LuIrGe [Pnma], r2SCAN structure, axes b < a < c / r2SCAN + Boltzmann transport with a constant mean free path (remark: not checked against measurements) / three-axis average of the transverse orbital MR at a field-mean free path product of 100 T nm 0.80 % / three-axis average of the transverse orbital MR at a field-mean free path product of 1000 T nm 30 % / ordinary (orbital) longitudinal magnetoresistance averaged over three axes at a field–mean-free-path product of 100 T nm 0.45 % / ordinary (orbital) longitudinal magnetoresistance averaged over three axes at a field–mean-free-path product of 1000 T nm 12 %
α-CaGe₂, r2SCAN structure / r2SCAN + spin-orbit coupling + Boltzmann transport with a constant mean free path (remark: not checked against measurements) / three-axis average of the transverse orbital MR at a field-mean free path product of 100 T nm 2.3 % / three-axis average of the transverse orbital MR at a field-mean free path product of 1000 T nm 120 % / ordinary (orbital) longitudinal magnetoresistance averaged over three axes at a field–mean-free-path product of 100 T nm 0.70 % / ordinary (orbital) longitudinal magnetoresistance averaged over three axes at a field–mean-free-path product of 1000 T nm 16 %
Zr₂TlC MAX phase, r2SCAN structure / r2SCAN + spin-orbit coupling + Boltzmann transport with a constant mean free path (remark: not checked against measurements) / three-axis average of the transverse orbital MR at a field-mean free path product of 100 T nm 2.3 % / three-axis average of the transverse orbital MR at a field-mean free path product of 1000 T nm 66 % / ordinary (orbital) longitudinal magnetoresistance averaged over three axes at a field–mean-free-path product of 100 T nm 0.39 % / ordinary (orbital) longitudinal magnetoresistance averaged over three axes at a field–mean-free-path product of 1000 T nm 7.3 %
YPd₂Ge [Pnma], r2SCAN structure, axes c < b < a / r2SCAN + Boltzmann transport with a constant mean free path (remark: not checked against measurements) / three-axis average of the transverse orbital MR at a field-mean free path product of 100 T nm 2.3 % / three-axis average of the transverse orbital MR at a field-mean free path product of 1000 T nm 65 % / ordinary (orbital) longitudinal magnetoresistance averaged over three axes at a field–mean-free-path product of 100 T nm 0.87 % / ordinary (orbital) longitudinal magnetoresistance averaged over three axes at a field–mean-free-path product of 1000 T nm 16 %
YRu₂Si₂ [I4/mmm], r2SCAN structure / HSE06 + Boltzmann transport with a constant mean free path (remark: not checked against measurements) / three-axis average of the transverse orbital MR at a field-mean free path product of 100 T nm 0.34 % / three-axis average of the transverse orbital MR at a field-mean free path product of 1000 T nm 15 % / ordinary (orbital) longitudinal magnetoresistance averaged over three axes at a field–mean-free-path product of 100 T nm 0.13 % / ordinary (orbital) longitudinal magnetoresistance averaged over three axes at a field–mean-free-path product of 1000 T nm 6.2 %
Mg₃Pt [P6₃/mmc], r2SCAN structure / r2SCAN + Boltzmann transport with a constant mean free path (remark: not checked against measurements) / three-axis average of the transverse orbital MR at a field-mean free path product of 100 T nm 1.7 % / three-axis average of the transverse orbital MR at a field-mean free path product of 1000 T nm 36 % / ordinary (orbital) longitudinal magnetoresistance averaged over three axes at a field–mean-free-path product of 100 T nm 0.76 % / ordinary (orbital) longitudinal magnetoresistance averaged over three axes at a field–mean-free-path product of 1000 T nm 15 %
LuAuAl [P-62m], r2SCAN structure / r2SCAN + Boltzmann transport with a constant mean free path (remark: not checked against measurements) / three-axis average of the transverse orbital MR at a field-mean free path product of 100 T nm 1.9 % / three-axis average of the transverse orbital MR at a field-mean free path product of 1000 T nm 41 % / ordinary (orbital) longitudinal magnetoresistance averaged over three axes at a field–mean-free-path product of 100 T nm 0.80 % / ordinary (orbital) longitudinal magnetoresistance averaged over three axes at a field–mean-free-path product of 1000 T nm 14 %
SrAg [Pnma], r2SCAN structure, axes b < c < a / r2SCAN + spin-orbit coupling + Boltzmann transport with a constant mean free path (remark: not checked against measurements) / three-axis average of the transverse orbital MR at a field-mean free path product of 100 T nm 4.3 % / three-axis average of the transverse orbital MR at a field-mean free path product of 1000 T nm 77 % / ordinary (orbital) longitudinal magnetoresistance averaged over three axes at a field–mean-free-path product of 100 T nm 1.1 % / ordinary (orbital) longitudinal magnetoresistance averaged over three axes at a field–mean-free-path product of 1000 T nm 14 %
BaTl₄ [C2/m], r2SCAN structure, axes b < c < a / LAK + Boltzmann transport with a constant mean free path (remark: not checked against measurements) / three-axis average of the transverse orbital MR at a field-mean free path product of 100 T nm 5.4 % / three-axis average of the transverse orbital MR at a field-mean free path product of 1000 T nm 120 % / ordinary (orbital) longitudinal magnetoresistance averaged over three axes at a field–mean-free-path product of 100 T nm 2.7 % / ordinary (orbital) longitudinal magnetoresistance averaged over three axes at a field–mean-free-path product of 1000 T nm 41 %
Sr₃Ge₂N₂ [P2₁/m], r2SCAN structure, axes b < a < c / PBEsol + Boltzmann transport with a constant mean free path (remark: not checked against measurements) / three-axis average of the transverse orbital MR at a field-mean free path product of 100 T nm 1.4 % / three-axis average of the transverse orbital MR at a field-mean free path product of 1000 T nm 71 % / ordinary (orbital) longitudinal magnetoresistance averaged over three axes at a field–mean-free-path product of 100 T nm 1.1 % / ordinary (orbital) longitudinal magnetoresistance averaged over three axes at a field–mean-free-path product of 1000 T nm 46 %
ZrCuGe [Pnma], r2SCAN structure, axes b < a < c / HSE06 + Boltzmann transport with a constant mean free path (remark: not checked against measurements) / three-axis average of the transverse orbital MR at a field-mean free path product of 100 T nm 1.6 % / three-axis average of the transverse orbital MR at a field-mean free path product of 1000 T nm 45 % / ordinary (orbital) longitudinal magnetoresistance averaged over three axes at a field–mean-free-path product of 100 T nm 1.0 % / ordinary (orbital) longitudinal magnetoresistance averaged over three axes at a field–mean-free-path product of 1000 T nm 28 %
YPdIn [P-62m], r2SCAN structure / r2SCAN + Boltzmann transport with a constant mean free path (remark: not checked against measurements) / three-axis average of the transverse orbital MR at a field-mean free path product of 100 T nm 3.3 % / three-axis average of the transverse orbital MR at a field-mean free path product of 1000 T nm 60 % / ordinary (orbital) longitudinal magnetoresistance averaged over three axes at a field–mean-free-path product of 100 T nm 1.5 % / ordinary (orbital) longitudinal magnetoresistance averaged over three axes at a field–mean-free-path product of 1000 T nm 21 %